Calculated properties

monoclinic Si2H4O2SSe (Pc, #7), under 3 GPa pressure | HSE06+D3 | theoretical electronic band gap 4.40 eV
rhombohedral Mn2NiMoO6 (R3, #146) | r2SCAN (remark: doubtful) | lattice parameter along the a axis 5.046 angstrom | lattice parameter c 14.05 angstrom | ρ 5.798 g cm⁻³ | mean nearest-neighbour distance 1.962 angstrom | minimum distance from O to its nearest neighbors 1.912 angstrom | maximum first-shell O–neighbour separation r_max 2.191 angstrom
YPd5Al2 (I4/mmm), at 5 GPa | r2SCAN | V/N 15.2 Å^3/atom
C2I4O2Pt2 (C2/c), at 4 GPa | rVV10 | theoretical E_g (direct) 1.230 eV
tetragonal LaW2Si2C (P4/mmm, #123) | rVV10 | formation energy from the elements -0.33 eV atom⁻¹
monoclinic As4Se2S3 (C2/c, #15) | LDA | median of the energy distribution of optical transitions 3.285 eV
Ti5Al2C3 MAX phase, ε_[11-20] = +2%, uniaxial | vdW-DF-cx | theoretical electronic band gap 0.00 eV
tetragonal Hf2FeCu (P4/mmm, #123) | HISS (remark: without LO-TO splitting) | highest optical phonon frequency at Γ 233 cm-1